[DFT-LDA] Mn3O4 (Fd-3m) (remark: doubtful: it includes the strain energy of another functional's geometry): ΔEf = -1.74 eV atom⁻¹ [measured: Mn3O4 (I41/amd): formation enthalpy -1387.8 kJ/mol (298 K)]
[GGA-PBE] IrV3Dy2 (P63/mmc): unit-cell parameter a = 5.359 Å, c-axis lattice parameter = 8.767 Å
[rev-vdW-DF2] MoVSe2Te2 (P-6m2): electronic DOS in a window of about ±0.2 eV centered on the Fermi energy = 0.326 states/eV per atom, spin polarization near the Fermi level = -19.50 %, maximum site-projected spin moment = 0.810 μ_B
[GGA-PBE] Mg2Zn2S3Se (P3m1): lowest ω_opt(Γ) (< 0 if imaginary) = 45.38 1/cm
[GLLB-SC] Sn3S4Se2, free-standing 2D crystal (remark: doubtful): average electron effective mass = 0.37 m_e
[GGA-PBEsol] TaWC2 (R-3m) (remark: doubtful: it includes the strain energy of another functional's geometry): ΔEf = -0.24 eV atom⁻¹
[DFT-LDA] BiSbTe3, free-standing 2D crystal, +0.8% biaxial strain in its plane: electron affinity (EA) = 4.69 eV
[GGA-PBEsol] rutile TiO2 (P42/mnm) (remark: doubtful): static dielectric constant κ = 442.2 [measured: static permittivity 100 (rutile, 298 K)]